Q: What does r2SCAN give for MgNi2O4 (space group Fd-3m)?
A: The density is 4.95 g/cm³, the E_compound − E_competing phases is 45 meV per atom, the cohesive energy (E_coh) is 4.79 eV per atom and the density of states at the Fermi level is 0.53 per eV per atom.